DFT results

crystal & space group & method & remark & E$_f$ [eV/atom] \\
\hline
Cd3Mg2Te5 & Imm2 & HSE06 hybrid DFT & doubtful: it includes the strain energy of another functional's geometry & -0.78 \\
KIrTe2 & P-3m1 & SevenNet-l3i5 (machine-learned potential) & - & -0.54 \\
Lu$_2$ScF$_9$ & #148 & rev-vdW-DF2 & - & -4.02 \\
YAuS$_2$ & #10 & vdW-DF2 & doubtful: it relaxed to a cell whose proportions differ from the given one's by over 8% & -1.44 \\
WVC & P-3m1 & r2SCAN meta-GGA & - & -0.36 \\
Sn3Sb2 & P-3m1 & PET-MAD-S 1.6 (machine-learned potential) & - & 0.20 \\
Hf4C2AsTe & P-6m2 & SevenNet-l3i5 (machine-learned potential) & - & -0.94 \\
CsAuS$_3$ & #15 & mBEEF & - & -0.63 \\
RuNi$_2$Al$_3$ & #123 & DFT (PBEsol) & - & -0.68 \\
Al$_5$P$_3$As$_2$ & #44 & PBEsol+D3 & - & -0.51 \\
SnGe$_8$Si$_3$ & #156 & DFT (PBEsol) & - & 0.06 \\
MgHg$_2$Zn$_2$Te$_5$ & #160 & r2SCAN+D3(BJ) & - & -0.46 \\
YZrIn & #107 & MACE-MPA-0 (machine-learned potential) & - & -0.23 \\
BaZrN$_2$ & #122 & DFT-LDA & doubtful: it includes the strain energy of another functional's geometry & -1.77 \\
Fr$_2$LuAgBr$_6$ & #225 & r2SCAN+D3(BJ)-ATM & - & -1.95 \\
B$_4$P$_2$AsSb & #115 & r2SCAN meta-GGA & - & -0.10 \\
RbInBr$_6$ & #1 & revTPSS & doubtful: it includes the strain energy of another functional's geometry & -0.98 \\
Cs$_2$PbClI$_5$ & #107 & DFT-LDA & - & -1.29 \\
LaPd$_2$Al & #166 & r2SCAN meta-GGA & - & -0.91 \\
Pt$_2$AgB & #160 & r2SCAN meta-GGA & - & -0.12 \\
BaCdCu$_2$Zn & #119 & DFT (PBEsol) & doubtful: it relaxed to a cell whose proportions differ from the given one's by over 8% & -0.04 \\
CdHg$_2$ZnTe$_4$ & #6 & r2SCAN meta-GGA & - & -0.36 \\
In3Ga2P2Bi3 & C2 & DFT (PBEsol) & - & -0.04 \\
HfV4Mo3 & P4/mmm & PET-OMat-S (machine-learned potential) & - & -0.01 \\